| compound | space group | system | theory | result | measured |
|---|---|---|---|---|---|
| beta-TeO3 | - | - | r2SCAN+rVV10 | formation energy per atom -1.01 eV per atom | formation enthalpy -352 kJ/mol |
| CaAl2Si2-type BaMg2As2 | P-3m1, trigonal | - | HSE06 | theoretical E_gap 1.68 eV | - |
| Rb2CuVS4 | Fddd | - | r2SCAN+rVV10 | shear modulus 7 GPa; Young's modulus 20 GPa | - |
| Li2NiGe | R-3m | - | r²SCAN | theoretical density 4.84 g cm⁻³; decomposition energy (negative if stable) -3 meV/atom; atomisation energy per atom 3.29 eV per atom; DOS(E_F) 0.37 per eV per atom | - |
| ScIr2Ga | I4/mmm, tetragonal | - | PBE | V/N 15.3 Å^3/atom | - |
| K2RuS2 | Immm | - | r2SCAN+rVV10 | theoretical density 3.33 g cm⁻³; atomisation energy per atom 3.76 eV per atom | - |
| LuAgSe2 | P-3m1 | - | r²SCAN | theoretical E_gap 1.57 eV | - |
| LaPtAu | Pnma, orthorhombic | - | r²SCAN | magnetization M 0.00 Bohr magnetons per atom | - |
| LaC3OI | P-3m1, trigonal | - | r2SCAN+rVV10 | theoretical E_gap 0.00 eV | - |
| WMo2Si6 | Fmmm, orthorhombic | spin polarization neglected | r²SCAN | V/N 13.4 Å^3/atom | - |
| Cs2MgBr4 | Pnma, orthorhombic | - | r2SCAN+rVV10 | formation energy per atom -1.93 eV per atom | - |
| Tl5BiO4 | P-1 | - | r²SCAN | theoretical density 9.02 g cm⁻³; decomposition energy (negative if stable) 28 meV/atom; atomisation energy per atom 3.20 eV per atom | - |